First-principles data

Q: What does HISS give for ordered CdS0.2Te0.8(100) (space group No. 44) (9.0 Å film)?
A: The calculated smallest direct gap is 2.566 eV.

Q: What does GAM give for the (100) surface of CuIn2AsTe2 (space group I-4m2) (8.7 Å film)?
A: The ionization potential is 4.22 eV.

Q: What does SG4 give for the neutral argon interstitial in Ga2In9Mg (space group No. 123) (24-atom cell, from the pure elements) (remark: doubtful: it includes the strain energy of another functional's geometry)?
A: The formation energy is 1.79 eV.

In the lab, AgCl (Fm-3m) shows an ionisation energy of 6 eV (photoemission threshold).
Q: What does PBE0@PBE give for rock-salt AgCl(001) (16.3 Å film)?
A: The ionization potential is 7.06 eV.

Measurements on undoped Si (Si24, Cmcm) find a band gap of 1.35 eV (quasi-direct).
Q: What does HSE12 give for Ag substituting for Si (site 1 of 3) in open-framework Si (Si24) (space group Cmcm) (2.78% Ag) (remark: doubtful: a hybrid seldom loses a moment, so this one has probably kept a false state from its start)?
A: The calculated widest gap near the Fermi level is 0.241 eV, the calculated gap between filled and empty levels is 0.000 eV, the net spin moment of the cell is 0.000 μB and the largest spin moment on one atom is 0.002 μB.

Task: estimate the DFT (r2SCAN) result for BIr2Zn2(100) (space group No. 127) (5.7 Å film).
Answer: surface energy 2.33 J/m²

Q: What does WC give for an indium-for-gold substitution in A15 AuZr3 (1 in 8) (remark: doubtful: it includes the strain energy of another functional's geometry)?
A: The substitution energy is 0.39 eV.

Task: estimate the DFT (PBEsol) result for a vanadium-for-cobalt substitution in D019 Co3W (space group No. 194) (1 in 18) (remark: doubtful).
Answer: net spin moment of the cell 2.122 μB

Task: estimate the r2SCAN+D3(BJ) result for an oxygen-for-chlorine substitution in BrCl2Cs3 (space group No. 164) (1 in 8).
Answer: net spin moment of the cell 1 μB and largest spin moment on one atom 0.748 μB

Task: estimate the BLYP result for the (11-20) surface of Zn5Se3Te2 (space group R3m) (8.2 Å film).
Answer: ionization potential 5.22 eV

Task: estimate the DFT (r2SCAN) result for AlGa2Sr(001) (space group No. 62) (17.2 Å film).
Answer: density of states within about 0.2 eV of the Fermi level 0.278 states/eV per atom

Q: What does rev-vdW-DF2 give for the neutral cadmium vacancy (next to 6 Te) in Cd2Pb6SeTe7 (space group No. 6) (32-atom cell, from the pure elements) (remark: doubtful: it includes the strain energy of another functional's geometry)?
A: The formation energy is 1.45 eV.